When Cs2BaBr4 in I-42d is calculated with PBEsol, with HSE06's band energies, the momentum relaxation time of holes is 1 fs, the hole mobility along c, where the crystal is tetragonal, trigonal or hexagonal is 2 cm²/(V s), the hole mobility from full matrix elements, along the best axis is 2 cm²/(V s), the size of the Seebeck coefficient with 10¹⁸ holes per cm³, by that model is 630 μV/K, the holes' density-of-states mass on HSE06's bands is 3.39 mₑ and the electron mobility in the basal plane, where the crystal is tetragonal, trigonal or hexagonal is 28 cm²/(V s).
When Cu2SrGeS4 in P3221 is calculated with HSE06, the lattice thermal conductivity along a at 300 K by the Boltzmann equation in HSE06 is 1.38 W/(m K), the lattice thermal conductivity along b at 300 K by the Boltzmann equation in HSE06 is 1.38 W/(m K), the lattice thermal conductivity along c at 300 K by the Boltzmann equation in HSE06 is 1.22 W/(m K), the free path beyond which half of the heat is carried at 300 K by the Boltzmann equation in HSE06 is 31.5 nm, the mean lattice thermal conductivity with one isotope of each element at 300 K by the Boltzmann equation in HSE06 is 1.33 W/(m K) and the share of the heat-carrying phonons' scattering that is by four-phonon collisions at 300 K by the Boltzmann equation in HSE06 is 8.7 %.
We ran HSE06 on Ti3MgLa2Sr2O12 in P1 (carriers: electrons) and found that its electron mass in HSE06, in the lightest direction is 0.54 mₑ, its assured density-of-states mass of the electrons in HSE06 is 1.65 mₑ, its complexity factor of the electrons in HSE06 is 3.3, its assured complexity factor of the electrons in HSE06 is 2.6, its least vertical distance from the electrons' band to the next, near its edge, in HSE06 is 0.57 eV and its least vertical distance from the electrons' band to the next, near its edge, in HSE06, up to 5 eV is 0.57 eV.
When BeSiSbP in Cc is calculated with G0W0 from r2SCAN (with r2SCAN's spin-orbit coupling added), the calculated least direct gap by G0W0 with spin-orbit coupling is 1.48 eV and the calculated excess of the least direct gap over the band gap by G0W0 with spin-orbit coupling is 0.05 eV.